{"compound": "oxidation of the Si–H bond in SiH2F-H by HO2⁻ in water", "system": "3 more waters included explicitly, 1 mol dm⁻³ etchant, oxidation proceeds stepwise", "method": "r²SCAN-D4/SMD//B3LYP-D4", "remark": "this method missed its lab check", "Gibbs energy change ΔG for forming the prereaction complex from the separated reactants at 25 °C [kJ/mol]": 27.0, "free energy of the adduct intermediate relative to the isolated reactants at 25 °C [kJ/mol]": -35.3, "G(TS2) − G(separated reactants) for H–O bond making, Si–H and O–O bond breaking and H transfer at 25 °C [kJ/mol]": -15.0, "relative Gibbs energy of the post-reaction complex (25 °C, separated reactants as zero) [kJ/mol]": -461.1}
{"compound": "Nb/N co-substituted polar orthorhombic ZrO2, Nb at 6.25% of the cation sublattice and N at 3.12% of the anion sublattice", "system": "stress-free, one Zr30Nb2O62N2 SQS, monodomain, 1 = long axis, 3 = polarization direction with fluorite as the nonpolar reference", "method": "DFT-HSE06", "remark": "not checked against measurements", "elastic tensor component C44 [GPa]": 89, "elastic tensor component C55 [GPa]": 79, "elastic tensor component C66 [GPa]": 117}
{"compound": "gallium(III) nitride (GaN)", "system": "missing N atom (VN), charge +1, atom: N with 4 Ga at 1.92 to 1.98 Å, 3.2 Å from the defect", "method": "PBEsol ΔSCF on r²SCAN geometries", "remark": "such values missed their lab check", "ΔBE(N 1s) vs. defect-free bulk [eV]": 0.45}
{"compound": "a-SiO2 terminated by OH at an areal density of 4.1 nm⁻²", "system": "band of the Si-O stretch of O bonded to Hf and Si (mixed with the symmetric Hf-O stretch of O bonded to Hf and Si; the higher in wavenumber of 2 such; one mode per cell) at the reacting site after the step O-H* + O-HfCl3* → (O)2HfCl2* + HCl (earlier: HfCl4 binds at O-H and loses Cl as HCl), A_cell = 1.5 nm²", "method": "rev-vdW-DF2", "remark": "such values missed their lab check in r2SCAN+rVV10; one small patch, and a learned potential made the glass; the product may have lower forms", "harmonic vibrational frequency [cm-1]": 1041}
{"compound": "RhAl(110) / SiO2(0001) α-quartz (O-terminated) coincidence interface containing interstitial B", "system": "1 solute per 1.25 nm², 10:6 surface unit cell match, twist angle 0°, SiO2 strain 0.9% and -1.1%", "method": "DFT-r2SCAN", "remark": "this method missed its lab check; an idealized interface, with no sites tried inside the SiO2; the partner has distorted; a lower structure may exist; the conductor would break within itself first; the fracture surfaces are metastable; the bare oxygen-rich face may have a lower form", "Δ(2γ_int) per solute atom in the Rice-Wang model, solute on the RhAl fracture surface (negative = embrittling) [eV]": 0.11, "change in work of separation per unit area, solute on the RhAl fracture surface [J m-2]": 0.01}
{"compound": "monoclinic HfO2", "space_group": "P21/c", "system": "In on Hf's site, charge 0, spin 1/2, about C1 symmetry, nucleus: In with 7 O at 2.09 to 2.49 Å, part of the defect, 2.49 Å from the atom with the most spin", "method": "PBEsol on HSE06 geometries", "remark": "a lower, rearranged state exists; the isotropic part lacks core polarization", "Fermi contact hyperfine parameter a of ¹¹⁵In [MHz]": -74.5, "axial component of the ¹¹⁵In hyperfine tensor, (A∥ − a_iso)/2 [MHz]": 2.62}
{"compound": "WC", "space_group": "P-6m2", "system": "randomly placed Cl atoms on C sites, 2.9 per 100 lattice sites, or 6% of the C sites, atoms at rest, averaged over directions", "method": "r²SCAN + Kubo-Greenwood on PBEsol geometries", "remark": "not checked against measurements; over 15% unsure, as the sampled cells differ; the cells have too few levels near the Fermi level for a sure extrapolation", "electrical resistivity in the T → 0 limit [μΩ-cm]": 64.6, "concentration-normalised residual resistivity of the defects [μΩ cm per % of sites]": 22}
{"compound": "AlBr* + * → Al* + Br* on Mo(110), with * a surface site", "method": "rev-vdW-DF2", "remark": "an earlier saddle may be higher; the saddle is mainly another motion than the bond's breaking", "d_TS(Al-Br), breaking bond [Å]": 2.85, "ν‡ (magnitude of the imaginary frequency, fixed slab) [cm-1]": 35, "q_Bader(ads) at the TS [e]": -0.03, "zero-point vibrational energy correction to the forward reaction barrier [eV]": -0.01}
{"compound": "isolated neutral Nb–Tl atom pair", "system": "lowest electronic state found, relative to the separated-atom limit", "method": "scalar-relativistic Hartree-Fock", "remark": "not checked against measurements; lacks spin-orbit coupling, which matters here", "V(r = 1.1 Å) [eV]": 185.8, "V(r = 1.2 Å) [eV]": 124.1, "V(r = 1.3 Å) [eV]": 84.66, "V(r = 1.4 Å) [eV]": 58.46, "V(r = 1.5 Å) [eV]": 40.70, "V(r = 1.6 Å) [eV]": 28.46}
{"compound": "the gas-phase dissociative electron attachment e⁻ + In(NHMe)3 → In(NHMe)2 + NHMe⁻", "method": "ωB97M-V//ωB97X-D3(BJ)", "remark": "not checked against measurements", "thermodynamic threshold energy at 0 K [eV]": 2.31}
{"compound": "amorphous Al2O3 with 7.2 OH per nm²", "system": "reaction O-H* + acetone → O-(acetone·H)*, 1.11 nm² cell", "method": "optB88-vdW//r²SCAN+rVV10", "remark": "r2SCAN+rVV10 missed its lab check on barriers; includes a surface proton's move; one patch of a glass that a learned potential made; the slab has a lower form", "E_a from the adsorbed state [eV]": 1.20}
{"compound": "gas-phase dipolar dissociation SnCl3(NC4H8) + e⁻ → SnCl3⁻ + NC4H8⁺ (rearranged) + e⁻", "system": "ligand: pyrrolidino", "method": "r²SCAN-D4//ωB97X-D3(BJ)", "remark": "not checked against measurements", "thermodynamic threshold energy at 0 K [eV]": 3.57}
{"compound": "TiAlN2", "space_group": "No. 141", "system": "interstitial O (O_i), most stable site, O takes a site of N and pushes that atom out, O next to 2 Al and 3 Ti and 1 N, host N displaced off the lattice sites, O taken from O2 gas", "method": "r²SCAN+rVV10 on rescaled r²SCAN geometries", "remark": "not checked against measurements", "solution energy without ZPE correction [eV]": 0.47, "energy of solution corrected for zero-point vibrations using r2SCAN frequencies [eV]": 0.50}
{"compound": "an isolated pair of neutral V and Tl atoms", "system": "lowest electronic state found, spin-unrestricted", "method": "scalar-relativistic r²SCAN", "number of spin-up minus spin-down electrons with the atoms 1.3 Å apart": 6, "number of spin-up minus spin-down electrons with the atoms 1.8 Å apart": 6, "number of spin-up minus spin-down electrons with the atoms 2 Å apart": 6, "number of spin-up minus spin-down electrons with the atoms 2.2 Å apart": 6, "number of spin-up minus spin-down electrons with the atoms 2.4 Å apart": 6}
{"compound": "β-Si3N4", "space_group": "P63/m", "system": "Y on Si's site, charge -2, spin 1/2, about Cs symmetry, nucleus: Y with 5 N at 2.11 to 2.75 Å, part of the defect and with the most spin", "method": "DFT-HSE06", "remark": "this charge is never the stable one", "spin density integrated over the atom's Voronoi cell [electrons]": 0.237, "net s-electron spin within the atom's projector augmented-wave sphere [electrons]": 0.007, "p-projected spin magnetization within the atom's PAW sphere [electrons]": 0.043, "d-orbital spin population in the atom's PAW sphere [electrons]": 0.208, "f-orbital spin population in the atom's PAW sphere [electrons]": 0.010}
{"compound": "CH2CH(CH2)O/Ir(211)", "method": "rev-vdW-DF2", "shortest C-Ir distance (adsorbate C, surface Ir) [Å]": 2.08, "shortest O-Ir distance (adsorbate O, surface Ir) [Å]": 1.93, "maximum C-H bond length within the adsorbate [Å]": 1.11, "d(C–C) in the adsorbate [Å]": 1.53, "C–O bond length in the adsorbate [Å]": 1.43}
{"compound": "reaction SiClI* → SiI* + Cl* on Ru/Si-terminated CsCl-type RuSi(110)", "method": "RPBE//rev-vdW-DF2", "reaction barrier measured from the adsorbed reactant [eV]": 0.60}
{"compound": "clean W(110)", "system": "reaction Mo(C6H6)2 → C12H11Mo* + H* (by C-H scission) at a full inhibitor layer of aniline (bound by aniline → C6H6N* + ½ H2; 2.0 per nm²), less one molecule per cell,, slab cell with a surface area of 1.48 nm²", "method": "rev-vdW-DF2//r²SCAN+rVV10", "remark": "not checked against measurements; an unconfirmed saddle", "E_a from the adsorbed state [eV]": 0.08}
{"compound": "Sc(SH)3 → Sc(SH)2 + SH (gas phase)", "method": "CCSD(T)//ωB97X-D3(BJ)", "remark": "not checked against measurements", "energy required to break the bond at T = 0 K [eV]": 4.06}
{"compound": "O-deficient, Ba-doped monoclinic Hf0.75Zr0.25O2 (P21/c), 3.12% of cation sites holding Ba and 1.56% of O sites empty for charge neutrality", "system": "σ = 0, single SQS configuration, Hf23Zr8BaO63", "method": "r²SCAN+rVV10", "average Z*_Born(Ba) [e]": 2.88, "average Z*_Born(Hf) [e]": 5.15, "average Z*_Born(Zr) [e]": 5.21, "average Z*_Born(O) [e]": -2.59}
{"compound": "Al/Sb co-substituted anatase TiO2 with 4 Al and 4 Sb on the Ti sublattice per 8 f.u.", "system": "lowest-energy config. found, stress = 0, SG P2/c, ideal anatase axes, a ≤ b", "method": "DFT-PBEsol", "remark": "not checked against measurements", "lattice parameter along the a axis [Å]": 3.813, "cell parameter along the b axis [Å]": 3.813, "c lattice parameter [Å]": 9.518, "formula unit volume V_fu [Å³]": 34.60, "maximum absolute deviation of the lattice angles α, β, γ from 90° [°]": 0.2}
{"compound": "monoclinic P21/c HfO2 with Ce replacing 12.5% of the cations, the Ce filling neighbouring cation planes one after another, normal to the polar phase's c axis", "system": "Hf28Ce4O64 supercell, zero stress", "method": "DFT (LDA)", "remark": "not checked against measurements", "energy relative to the polar o-phase (Pca2_1) [meV per formula unit]": -16.6}
{"compound": "gaseous Al(OH)3", "system": "name: trihydroxoaluminium", "method": "ωB97M-V//ωB97X-D3(BJ)", "remark": "not checked against measurements", "VIE [eV]": 11.86, "adiabatic ionization energy [eV]": 10.94}
{"compound": "hafnium orthosilicate (HfSiO4)", "space_group": "No. 141", "system": "missing Hf atom (VHf), charge +1, spin 1/2, about C1 symmetry, nucleus: O with 1 Si at 1.63 Å and 2 Hf at 2.12 to 2.33 Å, 2.68 Å from the atom with the most spin", "method": "DFT-HSE06", "remark": "the state is in doubt", "isotropic part of the ¹⁷O hyperfine tensor [MHz]": -9.30, "A_dip(¹⁷O) (A∥ = A_iso + 2A_dip) [MHz]": -7.57, "electric quadrupole interaction constant eQV_zz/h of O-17 [MHz]": 3.00, "asymmetry parameter η": 0.85, "spin density integrated over the atom's Voronoi cell [electrons]": 0.041, "net s-electron spin within the atom's projector augmented-wave sphere [electrons]": 0.001}